DFT results

Compound; Case; Functional; Remark; d_As-Si (new bond, final state) [Å]; d_H-Ge (new bond, final state) [Å]
clean Si0.5Ge0.5(001)-(2×1) surface of a layer commensurate with the silicon lattice (−2.0% in-plane strain); "reaction AsH3(g) → AsH2* + H* (dissociative adsorption; AsH2 goes to the Si atom and H to the Ge atom) at the two atoms of one dimer (bare Si and bare Ge), 2.36 nm² slab cell"; r²SCAN+rVV10; one random arrangement of the alloy; 2.38; 1.54